Calculated properties

Compound, Case, Theory, Remark, (+1/0) charge transition level above the Ge VBM [eV], (0/-1) charge transition level above the Ge VBM [eV]
a regular Ge-Ge bond with added F near the interface of GeO2 on Ge(001), 1.1 Å into the Ge from interface 1, HISS, one site in one model; a metastable level in HSE06; the same calculation in HSE06 missed its lab check, 0.73, 0.32